Simulation summary

## Na2MnSnS4 (#82), +2% biaxial strain in the (001) plane
PBE0 results
largest on-site spin moment: 4.469 Bohr magnetons

## LaFeF6 (Fm-3m), +1.6% biaxial strain in the (110) plane, other dimensions held
CAM-B3LYP results
largest on-site spin moment: 4.301 Bohr magnetons
E$_{strain}$: 5.506 meV atom⁻¹
average in-plane stress (tensile positive): 2.726 GPa

## VZrBr$_6$ (No. 162)
r2SCAN+D3(BJ)-ATM results
largest on-site spin moment: 2.515 Bohr magnetons

## Pd$_2$ZrCeSb$_2$ (No. 12), uniaxial strain ε = +1.5% along [11-20]
r2SCAN meta-GGA results
largest on-site spin moment: 0.981 Bohr magnetons

## V$_4$SiTe$_8$ (No. 216)
HSE06 hybrid DFT results
largest on-site spin moment: 2.127 Bohr magnetons

## ZrNiF$_6$ (No. 225), (001) in-plane biaxial strain of +0.75%
PBE0-1/3 results
largest on-site spin moment: 1.841 Bohr magnetons
E$_{strain}$: 1.281 meV atom⁻¹
average in-plane stress (tensile positive): 1.671 GPa

## K2MnCl4Br2 (I4/mmm), +1.2% biaxial strain in the (001) plane
EV93 results
largest on-site spin moment: 3.021 Bohr magnetons

## MnZrSr$_2$O$_6$ (No. 225)
AM05+U+SOC results
remark: not the ground state
largest on-site spin moment: 3.024 Bohr magnetons
maximum absolute local orbital moment: 0.021 Bohr magnetons

## RuNO2F6 (Cmmm), at 4.5 GPa
r2SCAN+D3(BJ) results
largest on-site spin moment: 1.805 Bohr magnetons

## FeF4 (Cmmm), +1.5% uniaxial strain along [100]
DFT-LDA results
remark: not the ground state
largest on-site spin moment: 3.085 Bohr magnetons

## VCa$_2$I$_6$ (No. 162)
r2SCAN+D3(BJ)-ATM results
largest on-site spin moment: 2.805 Bohr magnetons

## Bi$_2$TmO$_4$Br (No. 123), (001) in-plane biaxial strain of +0.75%
HISS results
largest on-site spin moment: 1.978 Bohr magnetons